DFT results

- stephanite (Ag₅SbS₄): r2SCAN ΔEf -0.2 eV per atom
- orthorhombic SrLaPd [Cmcm]: r²SCAN+rVV10 ΔEf -0.5 eV per atom
- tetragonal MgZnSi₂P₄ [I4̄]: r2SCAN calculated direct band gap 1.61 eV
- rhombohedral KPt₂S₃ (0001) surface [R3̄m]: r²SCAN+rVV10 ionisation energy 3.4 eV
- rhombohedral NbTeSe [R3m]: r²SCAN+rVV10 (remark: the magnetic order is undecided) total magnetic moment per atom 0.3 μ_B/atom
- triclinic ordered TiGe₀.₂₅Si₁.₇₅ (010) surface [P1̄]: r2SCAN F adsorption energy (r2SCAN) -1.499 eV
- WC-type chromium monocarbide (101̄0) surface, no spin: r2SCAN E_surf 2.8 J/m²
- orthorhombic YSc₇Hf₁₆N₁₆ [Fmmm], no spin: r2SCAN ΔEf -1.6 eV per atom
- orthorhombic ordered Ta₀.₂₅Nb₀.₇₅C (010) surface [Cmmm]: r2SCAN E_surf 1.5 J/m²
- monoclinic Cu₃TaTeSe₂S [Cm]: r2SCAN total magnetic moment per atom 0.0 μ_B/atom
- tetragonal Fe₅Ni₆Ge (113) surface [P4/mmm]: r2SCAN workfunction 4.9 eV
- tetragonal MnCo₈ [I4/mmm], face: (0 0 1): r2SCAN weighted surface energy of the Wulff shape 2.44 J/m², fractional area of the dominant set of symmetry-equivalent faces on the Wulff polyhedron 33 %, Wulff shape flatness 1, elongation of the Wulff shape 1.012, Wadell sphericity of the Wulff polyhedron 0.96, E_f of a 5 nm nanoparticle 0.205 eV per atom